DFT-PBEsol run on ordered Sn₀.₅Ge₀.₅SSe in Pm, two-dimensional crystal, 2 layers thick (remark: doubtful) finished: CBM depth below vacuum = 6.0 eV
DFT-PBE run on MnSbS₂Br in C2/m, (010) face, 7.6 Å slab finished: CBM depth below vacuum = 4.4 eV
HSE06@PBE run on wurtzite InP in P63mc, (11-20) surface, 8.4 Å film finished: CBM depth below vacuum = 3.7 eV; vs observed: InP (F-43m): electron affinity = 4.5 eV
r2SCAN+rVV10 run on MoO3, Ta substituting for Mo in a sheet, 25% Ta (remark: doubtful) finished: CBM depth below vacuum = 7.9 eV
DFT-PBEsol run on SnGeSeO₃, two-dimensional crystal finished: CBM depth below vacuum = 4.7 eV
PBE+D3(BJ) run on Al₃N₂As in Imm2, (100) face, 9.9 Å slab finished: CBM depth below vacuum = 3.7 eV
optB88-vdW run on Bi3SbTe6, neutral Te vacancy (site 5 of 6) in a sheet, 20-atom cell (remark: doubtful) finished: CBM depth below vacuum = 4.5 eV
DFT-PBEsol run on ordered K₂Se₀.₅Te₀.₅ in R3̄m, (112̄0) face, 8.3 Å slab finished: CBM depth below vacuum = 2.1 eV
DFT-PBEsol run on InSc₂N₃ in P3̄m1, (101̄0) face, 11.2 Å slab finished: CBM depth below vacuum = 3.4 eV
revPBE+D3(BJ) run on SnS₂, two-dimensional crystal finished: CBM depth below vacuum = 4.9 eV
DFT (r2SCAN) run on NbAlO₄ in Pbcn, (010) face, 16.9 Å slab finished: CBM depth below vacuum = 4.0 eV
HSE06@PBE run on ordered SrClBr₀.₅I₀.₅ in R3m, (112̄0) face, 9.6 Å slab finished: CBM depth below vacuum = 2.6 eV
HSE06@PBE run on orthorhombic InS, (001) face, 7.9 Å slab finished: CBM depth below vacuum = 4.0 eV
DFT (r2SCAN) run on monoclinic GeP, two-dimensional crystal, 1-layer slab finished: CBM depth below vacuum = 3.9 eV
DFT (r2SCAN) run on Al₂S₃ in R3̄c, (101̄0) face, 3.5 Å slab finished: CBM depth below vacuum = 3.1 eV
HSE06@PBE run on YLaO₃ in P3m1, (112̄0) face, 7.6 Å slab finished: CBM depth below vacuum = 1.1 eV